Calculated properties

Task: estimate the transition-state theory on HSE06-D3(BJ)//r2SCAN+rVV10 (no better than guessing on published processes) result for the initial uptake of GeH4 with no inhibitor on bare Si(100), with buckled dimers (p(2×2)) versus amorphous Si3N4 with 4.3 NH2 and 4.3 NH per nm² (p_precursor = 10 Pa) (remark: r2SCAN+rVV10 missed its lab check on sticking probabilities; first steps on ideal surfaces, not a film's selectivity; one patch of a glass that a learned potential made; the limits are for a further step that takes 1 s or no time; the slab has a lower form; this approach missed its lab check on selectivity; uptake on bare Si may be too low).
Answer: lower limit of log10 of the uptake rate on bare Si over that on Si3N4 (400 °C) 6.3, lower limit of log10 of the uptake rate on bare Si over that on Si3N4 (500 °C) 5.5, lower limit of log10 of the uptake rate on bare Si over that on Si3N4 (600 °C) 4.5, upper limit of log10 of the uptake rate on bare Si over that on Si3N4 (400 °C) 13.1, upper limit of log10 of the uptake rate on bare Si over that on Si3N4 (500 °C) 11.5 and upper limit of log10 of the uptake rate on bare Si over that on Si3N4 (600 °C) 9.9